Computed values

crystal, case, method, remark, result
β-Si3N4(0001) surface with 6.0 NH2 and 6.0 NH groups per nm², "N atom (in C4H12NSi; bonded to H, C and Si; accepting an H bond from N) of the adsorbed product of the step N-H* + SiH2(NHtBu)2 → N-SiH2(NHtBu)* + tBuNH2, adsorbed at an areal density of 0.67/nm²", PBEsol ΔSCF on r2SCAN+rVV10 geometries, not checked against measurements; the product may have lower forms, "core-level N 1s binding-energy shift (relative to N bonded to H, C and Si in gaseous SiH2(NHtBu)2) -1.16 eV"
am-SiO2 with a surface OH concentration of 4.1 per nm², "N atom (in C8H26N4Zr; bonded to 2 C and Zr; one of 2 alike) of reacted Zr(NMe2)4 (turned into C8H26N4Zr (with H2 from the slab, on O)), adsorbed at an areal density of 0.69/nm²", r2SCAN ΔSCF on r2SCAN+rVV10 geometries, "not checked against measurements; one small patch, and a learned potential made the glass; the surface is metastable, as it has a lower form; other products may be lower", core-level N 1s binding-energy shift (relative to N bonded to 2 C and Zr in gaseous Zr(NMe2)4) 0.48 eV; initial-state part of the N 1s shift (relative to N bonded to 2 C and Zr in gaseous Zr(NMe2)4) 1.11 eV; final-state (screening) part of the N 1s shift (relative to N bonded to 2 C and Zr in gaseous Zr(NMe2)4) -0.63 eV
pristine Ru(0001), "N atom (in C2H6N; bonded to 2 C, and to 2 Ru of the surface) of reacted Ta(NMe2)5 (split into C8H24N4Ta (on Ru) and C2H6N (on Ru)), adsorbed at an areal density of 0.99/nm²", r2SCAN ΔSCF on r2SCAN+rVV10 geometries, not checked against measurements; other products may be lower, "core-level N 1s binding-energy shift (relative to N bonded to 2 C and Ta in gaseous Ta(NMe2)5, the mean over its unlike such atoms, after adding the adsorbate-free surface's work function) 0.71 eV; initial-state part of the N 1s shift (relative to N bonded to 2 C and Ta in gaseous Ta(NMe2)5, the mean over its unlike such atoms, after adding the adsorbate-free surface's work function) 3.13 eV; final-state (screening) part of the N 1s shift (relative to N bonded to 2 C and Ta in gaseous Ta(NMe2)5, the mean over its unlike such atoms, after adding the adsorbate-free surface's work function) -2.42 eV"
SiO2/GaN system (polar GaN orientations), N atom (bonded to 1 H at 1.00 Å and 3 Ga at 1.95 to 1.96 Å; bonded to the added H; 6.2 Å into the GaN from the interface at the N face (000-1) of GaN) at interstitial H (charge +1; 5.2 Å into the GaN from the interface at the N face (000-1) of GaN) in a stack, r2SCAN ΔSCF on HSE06 geometries, atoms' shifts narrowly missed their lab check; one small model of the interface, core-level N 1s binding-energy shift (relative to the mean line inside the GaN without the defect) 1.19 eV